With Boltzmann equation in PET-MAD, on a structure that the potential relaxed and DFT didn't, we obtain for rock salt IRb (Fm-3m, No. 225) (temperature: 200) a mean lattice thermal conductivity at 200 K by the Boltzmann equation in a learned potential of 3.02 W/(m K), a lattice thermal conductivity in its best direction at 200 K by the Boltzmann equation in a learned potential of 3.02 W/(m K), a lattice thermal conductivity in its worst direction at 200 K by the Boltzmann equation in a learned potential of 3.02 W/(m K), a ratio of the best direction's lattice thermal conductivity to the worst's at 200 K by the Boltzmann equation in a learned potential of 1.00, a mean lattice thermal conductivity with one isotope of each element at 200 K by the Boltzmann equation in a learned potential of 3.03 W/(m K) and a mean width of the phonons, as a share of their frequency, at 200 K by the Boltzmann equation in a learned potential of 2.0 %.